Computed values

When a La_Hg center in Mg2HgTe3 (No. 9) (optimal growth conditions for forming the defect) is calculated with r2SCAN+rVV10 with HSE06 band edges, the E_form (E_F at midgap) is 1.68 eV.